First-principles data

- β-trisilicon tetranitride, boron substituting for silicon, charge 0, spin 1/2, about Cs symmetry, nucleus: Si with 4 N at 1.73 to 1.74 Å, 3.41 Å from the atom with the most spin, mean of 4 alike: HSE06 hybrid DFT (remark: the isotropic part lacks core polarization) principal ²⁹Si hyperfine value (smallest in size) 2.82 MHz, principal ²⁹Si hyperfine value (middle in size) 4.18 MHz, principal ²⁹Si hyperfine value (largest in size) 4.31 MHz
- Mo(CO)4 adsorbed on Si-terminated t-MoSi2(112): RPBE//rev-vdW-DF2 (remark: the same calculation in rev-vdW-DF2 missed its lab check; some starts fell apart, so it may be short-lived) formation energy (against Mo(s), CH4(g), H2O(g) and H2(g)) 7.49 eV